Simulation summary

r2SCAN meta-GGA run on Li2CaMo6Se8 in P-1, No. 2, (010) face (remark: perhaps lowered by a distortion) finished: surface energy = 0.4 J/m²
r2SCAN meta-GGA run on Hf3Sn2O8 in Pc, No. 7, (211) face finished: surface energy = 0.8 J/m²
r2SCAN meta-GGA run on CdSc4Hf(AsO4)6 in Cm, No. 8, (101) face finished: surface energy = 0.7 J/m²
r2SCAN meta-GGA run on Lu3Mg2GaGe2O12 in I4_1/acd, No. 142, (110) face finished: surface energy = 1.9 J/m²
r2SCAN meta-GGA run on LaPaNi2Si2 in P-3m1, (0001) surface, no spin (remark: perhaps lowered by a distortion) finished: surface energy = 1.4 J/m²
r2SCAN meta-GGA run on Ti5Nb4Pt6B18 in P-6m2, (0001) surface finished: surface energy = 2.5 J/m²
r2SCAN meta-GGA run on HfTaRu2 in Fm-3m, No. 225, (211) face finished: surface energy = 2.4 J/m²
r2SCAN meta-GGA run on Ba2Ta2O7 in Fd-3m, (311) surface (remark: perhaps lowered by a distortion) finished: surface energy = 0.7 J/m²